First-principles data

* LaNNiSi (No. 129), (100) slab, 9.5 Å slab: r2SCAN meta-GGA density of states within about 0.2 eV of the Fermi energy 0.500 states/eV per atom
* YSc4 (I4/m), (110) surface, 5.2 Å film: DFT-LDA density of states within about 0.2 eV of the Fermi energy 2.685 states/eV per atom
* intermetallic MgCu2In, slab model of the (110) surface, thickness ≈ 11 Å, Ag substituted for the outermost Cu: DFT (PBEsol) density of states within about 0.2 eV of the Fermi energy 0.292 states/eV per atom
* WReS4 (Cm), sheet, 1 layer: DFT-LDA density of states within about 0.2 eV of the Fermi energy 0.540 states/eV per atom
* intermetallic Sc3PdNi2 (No. 123): DFT (PBEsol) density of states within about 0.2 eV of the Fermi energy 0.607 states/eV per atom, Hill shear modulus 44.10 GPa, Hill-averaged Young's modulus 118.0 GPa, single-crystal elastic constant C11 168.6 GPa, single-crystal elastic constant C12 90.99 GPa, single-crystal elastic constant C13 100.7 GPa
* intermetallic IrCoCuAl, slab model of the (110) surface, thickness ≈ 8 Å, Ni substituted for the outermost Al: DFT (PBEsol) density of states within about 0.2 eV of the Fermi energy 1.059 states/eV per atom, spin polarisation near the Fermi level -51.45 %, maximum local spin moment 1.835 μ_B
* intermetallic Y3Pd2Al (No. 123), (110) slab, 4.9 Å slab: AM05 density of states within about 0.2 eV of the Fermi energy 0.633 states/eV per atom
* intermetallic BaAg5Zn2 (No. 71), (010) slab, 11.4 Å slab: HSE06 hybrid DFT density of states within about 0.2 eV of the Fermi energy 0.344 states/eV per atom
* intermetallic AgCu2Al2 (No. 127), (100) slab, 3.6 Å slab: DFT (PBEsol) density of states within about 0.2 eV of the Fermi energy 0.333 states/eV per atom
* nickel gallium telluride (Ni3GaTe2) (No. 194), 2D sheet, 4L: r²SCAN+D3(BJ) density of states within about 0.2 eV of the Fermi energy 0.592 states/eV per atom
* intermetallic Sc4Ru3Co (No. 139), (100) slab, 6.7 Å slab: HSE06 hybrid DFT density of states within about 0.2 eV of the Fermi energy 0.373 states/eV per atom, spin polarisation near the Fermi level 1.80 %, maximum local spin moment 1.806 μ_B
* vanadium molybdenum gallium carbide (VMo3Ga2C2) (No. 156), (11-20) slab, 7.5 Å slab: DFT (PBEsol) density of states within about 0.2 eV of the Fermi energy 0.753 states/eV per atom
* Y3RhNi (P21/m), (010) surface, 11.8 Å film: r2SCAN meta-GGA density of states within about 0.2 eV of the Fermi energy 0.725 states/eV per atom
* intermetallic Ag5Cu4 (No. 69), (010) slab, 8.1 Å slab: HSE06 hybrid DFT density of states within about 0.2 eV of the Fermi energy 0.249 states/eV per atom
* Pd5Te (Cmmm): TM density of states within about 0.2 eV of the Fermi energy 0.719 states/eV per atom
* NbW2 (Cmmm), (010) surface, 13.5 Å film: r²SCAN+SOC density of states within about 0.2 eV of the Fermi energy 0.618 states/eV per atom